DFT (PBEsol) gives orthorhombic Ag3CuSc4O8 (No. 44) an enthalpy of mixing ΔH_mix from the P63/mmc end members ScCuO2 and ScAgO2 of 6.674 meV/atom and a hole conductivity effective mass (directional harmonic mean) of 1.727 m₀.